Formula & Symmetry & Theory & Density of states within about 0.2 eV of the Fermi level [states/eV per atom] & Mean Fermi velocity [10⁵ m/s] \\
\hline
MgHfAs$_{2}$ & R-3m & rev-vdW-DF2 & 0.193 & 6.079 \\